{"formula": "V2H", "sg": "I41/amd, tetragonal", "case": "relaxed using the r2SCAN functional", "xc": "LAK + Boltzmann transport with a constant mean free path", "remark": "not checked against measurements", "transverse orbital magnetoresistance Δρ/ρ (averaged over three axes, with field times mean free path at 100 T nm) [%]": 1.7, "transverse orbital magnetoresistance Δρ/ρ (averaged over three axes, with field times mean free path at 1000 T nm) [%]": 41, "longitudinal orbital magnetoresistance Δρ/ρ (averaged over three axes, with field times mean free path at 100 T nm) [%]": 0.85, "longitudinal orbital magnetoresistance Δρ/ρ (averaged over three axes, with field times mean free path at 1000 T nm) [%]": 14}
{"formula": "SrPdTl2", "sg": "Cmcm", "case": "r2SCAN structure, axes a < c < b", "xc": "PBEsol + Boltzmann transport with a constant mean free path", "remark": "not checked against measurements", "transverse orbital magnetoresistance Δρ/ρ (averaged over three axes, with field times mean free path at 100 T nm) [%]": 3.0, "transverse orbital magnetoresistance Δρ/ρ (averaged over three axes, with field times mean free path at 1000 T nm) [%]": 65, "longitudinal orbital magnetoresistance Δρ/ρ (averaged over three axes, with field times mean free path at 100 T nm) [%]": 1.3, "longitudinal orbital magnetoresistance Δρ/ρ (averaged over three axes, with field times mean free path at 1000 T nm) [%]": 19}
{"formula": "YAlGe", "sg": "Cmcm, orthorhombic", "case": "r²SCAN meta-GGA geometry, axes labelled b, c, a from longest to shortest", "xc": "r2SCAN + spin-orbit coupling + Boltzmann transport with a constant mean free path", "remark": "not checked against measurements", "transverse orbital magnetoresistance Δρ/ρ (averaged over three axes, with field times mean free path at 100 T nm) [%]": 1.6, "transverse orbital magnetoresistance Δρ/ρ (averaged over three axes, with field times mean free path at 1000 T nm) [%]": 40, "longitudinal orbital magnetoresistance Δρ/ρ (averaged over three axes, with field times mean free path at 100 T nm) [%]": 0.54, "longitudinal orbital magnetoresistance Δρ/ρ (averaged over three axes, with field times mean free path at 1000 T nm) [%]": 14}
{"formula": "LaNi2Al3", "sg": "Cmcm, orthorhombic", "case": "DFT structure at the r2SCAN level, a axis longest and c shortest", "xc": "LAK + Boltzmann transport with a constant mean free path", "remark": "not checked against measurements", "transverse orbital magnetoresistance Δρ/ρ (averaged over three axes, with field times mean free path at 100 T nm) [%]": 1.9, "transverse orbital magnetoresistance Δρ/ρ (averaged over three axes, with field times mean free path at 1000 T nm) [%]": 52, "longitudinal orbital magnetoresistance Δρ/ρ (averaged over three axes, with field times mean free path at 100 T nm) [%]": 1.1, "longitudinal orbital magnetoresistance Δρ/ρ (averaged over three axes, with field times mean free path at 1000 T nm) [%]": 17}